First-principles data

crystal, space group, case, functional, volume [A^3/atom]
SnGeSe4, "C2/m, #12", (100)-plane biaxial strain: -0.75%, r2SCAN+D3(BJ), 24.4
SnRb4P2, "R-3m, #166", -, DFT (PBEsol), 40.4